Computed values

an adlayer of AlCl on Mo(111), 1.2 nm² cell by r2SCAN+rVV10//rev-vdW-DF2 (remark: not checked against measurements) → mean energy of adsorption per adsorbed species at 2.5 nm⁻² (more negative = stronger binding, zero = unbound) -4.19 eV, mean energy of adsorption per adsorbed species at 3.3 nm⁻² (more negative = stronger binding, zero = unbound) -4.20 eV, mean energy of adsorption per adsorbed species at 4.2 nm⁻² (more negative = stronger binding, zero = unbound) -4.15 eV, mean energy of adsorption per adsorbed species at 5.0 nm⁻² (more negative = stronger binding, zero = unbound) -4.07 eV, mean energy of adsorption per adsorbed species at 5.8 nm⁻² (more negative = stronger binding, zero = unbound) -4.01 eV, mean energy of adsorption per adsorbed species at 7.5 nm⁻² (more negative = stronger binding, zero = unbound) -3.82 eV
cubic gold dialuminide (Fm3̄m, #225), Hᵢ center, in equilibrium with H₂ at 1 bar, compound phases excluded by RPBE on rescaled r2SCAN geometries (remark: not checked against measurements) → log₁₀ ceq (dissolved H atoms per host atom, T = 100 °C) -18.2, log₁₀ ceq (dissolved H atoms per host atom, T = 400 °C) -11.1, log₁₀ ceq (dissolved H atoms per host atom, T = 800 °C) -7.7
SiH2(NHtBu)2 adsorbed on chlorinated monoclinic HfO2(-111), with 2.3 terminal Cl and 6.9 bridging Cl per nm², coverage 0.76 per nm², intact by r2SCAN+rVV10 → adsorbate charge state from Bader charge analysis (net charge, electron gain negative) 0.02 e, vacuum energy level shift on adsorption -0.03 eV
Mo(NH₃)(CO)₂_ads → Mo(NH₃)(CO)_ads + CO_ads on Mo₂N(001) (β phase, Mo/N surface termination) by r2SCAN+rVV10//rev-vdW-DF2 (remark: this method puts whole depositions too far uphill; the surface itself rearranges) → energy change of the surface reaction, each species adsorbed on its own 0.88 eV
gaseous SnF(OH)⁺, doublet, cation of: fluoro(hydroxo)tin by ωB97X-D3(BJ) → harmonic wavenumber of normal mode 1 of 6 in order of increasing frequency 148 cm^-1, harmonic wavenumber of normal mode 2 of 6 in order of increasing frequency 320 cm^-1, harmonic wavenumber of normal mode 3 of 6 in order of increasing frequency 568 cm^-1, harmonic wavenumber of normal mode 4 of 6 in order of increasing frequency 681 cm^-1, harmonic wavenumber of normal mode 5 of 6 in order of increasing frequency 824 cm^-1, harmonic wavenumber of normal mode 6 of 6 in order of increasing frequency 3758 cm^-1
otherwise hydrogen-covered silicon (001)-(2×1) surface, reaction SiH3* + H* → SiH2* + H2(g) (elimination from an adsorbed fragment; the group's H leaves with the other site's H) at the two atoms of one dimer (Ge-SiH3 and Ge-H), 2.36 nm² surface cell by transition-state theory on RPBE//r2SCAN+rVV10 (remark: not checked against measurements; a spin crossing wasn't calculated) → log₁₀ of the first-order rate constant for barrier crossing at 400 °C, in s⁻¹ -2.1, log₁₀ of the first-order rate constant for barrier crossing at 600 °C, in s⁻¹ 1.7, log₁₀ of the first-order rate constant for barrier crossing at 800 °C, in s⁻¹ 4.2, log₁₀ of the first-order rate constant for barrier crossing at 1000 °C, in s⁻¹ 5.8
S at the Σ3 (111)[1-10] symmetric tilt grain boundary in fcc Cu, one solute atom per 0.66 nm² by DFT-r2SCAN (remark: this method missed its lab check) → E_seg at the most favorable segregation site, relative to a substitutional site in bulk Cu (negative if bound) -0.01 eV
β-phase Si₃N₄(0001) (areal densities: OH 6.0 nm⁻², NH 6.0 nm⁻²), ordered monolayer of the silanetriol C11H26O4Si (O-H* + R-Si(OH)3 → O-Si(OH)2R* + H2O, R = 11-hydroxyundecyl) by BEEF-vdW on rev-vdW-DF2 geometries (remark: this kind of calculation missed its lab check; the silanes aren't cross-linked) → packing density with the lower energy per molecule (2 vs. 4) 2.00 molecules/nm²
perovskite CaTiO3 with 1 Y for Ca and 1 Al for Ti in 8 formula units, one quasi-random cell, stress-free, space group P1, pseudocubic axes a ≤ b ≤ c by PBEsol on r2SCAN+rVV10 geometries (remark: not checked against measurements) → mean Born dynamical charge of oxygen in the a direction -2.97 e, average Born effective charge of O along the b axis -2.99 e, average Born effective charge of O along the c axis -2.93 e
isolated Rh⁰–Pt⁰ atom pair, lowest-lying electronic state obtained by scalar-relativistic r2SCAN → ε_HOMO(R = 1.5 Å) -4.42 eV, ε_HOMO(R = 1.6 Å) -4.40 eV, ε_HOMO(R = 1.8 Å) -4.47 eV, ε_HOMO(R = 2 Å) -4.57 eV, ε_HOMO(R = 2.2 Å) -4.67 eV
gas-phase dissociative electron attachment e⁻ + SnMeF2 → SnMeF⁻ + F by r2SCAN-D4//ωB97X-D3(BJ) (remark: not checked against measurements) → thermodynamic energy threshold E_thr at 0 K 2.76 eV
parallel-stacked bilayer MoSe₂ along the AbA BcB → AbA CaC sliding path, under -4% biaxial strain, stacking listed bottom to top, anions in uppercase by r2SCAN+rVV10 (remark: this method missed its lab check) → width of a shear domain wall in the Frenkel–Kontorova model 4.85 nm
α-cristobalite SiO2(101) with 4.9 single silanols per nm², C atom (in CH4AlO; bonded to 3 H and Al) of the adsorbed product of the step O-AlMe2* + H2O → O-AlMe(OH)* + CH4 (earlier: AlMe3 monomer binds at O-H and loses Me as CH4), coverage 0.61 per nm² by HSE06 ΔSCF on r2SCAN+rVV10 geometries (remark: its lab check passed, but had no case like this; the product may have lower forms) → C 1s XPS peak position on a binding-energy scale zeroed at the adsorbate-free surface's vacuum level and calibrated with one measured line 289.16 eV
amorphous InGaZnO4 (cooled at 3 K/ps), Zn atom (bonded to 4 O; 2.69 Å from the defect) at an O vacancy (charge +2; the missing O was bonded to 1 In and 2 Ga; nearest metals Ga at 2.4 Å, Zn at 2.7 Å, Ga at 2.7 Å, In at 2.8 Å and Zn at 2.8 Å) by HSE06 on r2SCAN geometries (remark: such values missed their lab check; a learned potential made the glass) → ⁶⁷Zn NQCC (C_Q) 32.2 MHz
the gas-phase reaction In(OEt)3 + H2S → In(OEt)2(SH) + EtOH by transition-state theory on r2SCAN-D4//PBE0-D3(BJ) (remark: not checked against measurements; the reactants first form a complex; the barrier from the reactants' complex may be much higher) → base-10 logarithm of the per-molecule reaction rate in s⁻¹ at 300 °C and p(co-reactant) = 100 Pa 6.5, base-10 logarithm of the per-molecule reaction rate in s⁻¹ at 400 °C and p(co-reactant) = 100 Pa 5.8
ferroelectric HfO₂ (space group Pca2_1) doped with lanthanum at 12.5% of the cation sites in clusters of neighboring atoms and compensated by vacancies at 3.12% of the oxygen sites, σ = 0, Hf₂₈La₄O₆₂ supercell by DFT-HSE06 (remark: the polar phase is strongly distorted) → average clamped static dielectric constant 26.7, long-axis (a) static dielectric constant, strain-clamped 21.4, static dielectric constant along b at fixed strain 29.0, κ along the polar axis c (static, fixed strain) 29.7
alpha-aluminum(III) oxide (R3̄c, #167), Pt_{Al} center, charge state +1, free-carrier scattering neglected, defect concentration 1 × 10²⁰ cm⁻³ by HSE06 (partly with r2SCAN force constants) + T-matrix and Boltzmann transport (remark: the same calculation in r2SCAN missed its lab check on dopants that give free carriers) → avg. phonon-defect scattering rate (ΔM only, f = 2 THz) 5.3 ns⁻¹, avg. phonon-defect scattering rate (ΔM only, f = 3 THz) 100 ns⁻¹, avg. phonon-defect scattering rate (ΔM only, f = 4 THz) 540 ns⁻¹, avg. phonon-defect scattering rate (ΔM only, f = 6 THz) 79 ns⁻¹, avg. phonon-defect scattering rate (ΔM only, f = 8 THz) 68 ns⁻¹, avg. phonon-defect scattering rate (ΔM only, f = 12 THz) 42 ns⁻¹
isolated Sc⁰–Rh⁰ atom pair, unrestricted formalism, lowest electronic state obtained by scalar-relativistic Hartree-Fock (remark: unlike r2SCAN's) → difference between the numbers of majority- and minority-spin electrons at 0.35 Å 2, difference between the numbers of majority- and minority-spin electrons at 0.45 Å 2, difference between the numbers of majority- and minority-spin electrons at 0.5 Å 2
W(110), with half a layer of O in threefold hollows (2×1), butanethiol adsorbed, 1.13 nm² cell, gas at 10 Pa by transition-state theory on optB88-vdW//r2SCAN+rVV10 (remark: not checked against measurements) → log10 of the equilibrium fractional coverage of the molecular (non-dissociated) precursor state at 250 °C, ignoring its reactions -1.5
an isolated pair of neutral Be and Si atoms, lowest electronic state found, the interaction energy over the bare nuclei's repulsion by scalar-relativistic r2SCAN (remark: not checked against measurements) → interatomic screening function at 1.2 Å separation 0.0162, interatomic screening function at 1.3 Å separation 0.0115, interatomic screening function at 1.4 Å separation 0.00763, interatomic screening function at 1.5 Å separation 0.00402, interatomic screening function at 1.6 Å separation 0.00106, interatomic screening function at 1.8 Å separation -0.00273
4H-carborundum, Hᵢ-Hᵢ complex, μ_tot(q = -1) = 1 μB, μ_tot(q = -2) = 0 μB by DFT-r2SCAN (remark: one charge is never the lowest (negative U); the pair isn't bound at some charges; such barriers missed their lab check, and real ones can be far lower) → classical barrier to electron trapping by the defect in charge state -1, from configuration-coordinate curves 0.22 eV, Marcus electron-capture barrier, q = -1 0.35 eV
layer of (001)-oriented m-HfO₂ with an amorphous SiO₂ underlayer, Hf atom (bonded to 6 O at 2.10 to 2.52 Å and 1 Hf at 3.81 Å; 1.9 Å from the defect's centre; 1.4 Å into the monoclinic HfO2 from the interface) at an O vacancy (charge -1; spin moment 1 μB; 1.5 Å into the monoclinic HfO2 from the interface) in a stack by PBEsol ΔSCF on HSE06 geometries (remark: atoms' shifts narrowly missed their lab check; one small model of the interface; the mean of any spin-split line; the frozen core made Hf's shifts 21% too large in test molecules) → Hf 4f binding energy shift with respect to the same atom without the defect -1.68 eV
gas-phase dissociative ionization e⁻ + Ga(OMe) → Ga + OCH3⁺ (rearranged) + 2 e⁻ by ωB97M-V//ωB97X-D3(BJ) (remark: not checked against measurements) → thermodynamic energy threshold E_thr at 0 K 11.19 eV
tetragonal (P42/nmc) ZrO2 with Sr on 9.38% of the cation sites and compensating vacancies on 4.69% of the O sites, stress-free, one quasi-random Zr29Sr3O61 cell by DFT-r2SCAN (remark: the same calculation in r2SCAN+rVV10 missed its lab check; the tetragonal cell is distorted, and is tetragonal only on average; the cell is held, and may deform if free; nearer to cubic than to tetragonal) → average clamped static dielectric constant 37.5, minimum principal value of the static relative permittivity tensor at fixed strain 27.5, intermediate principal static κ at fixed strain 29.4, highest principal static k value at fixed strain 55.7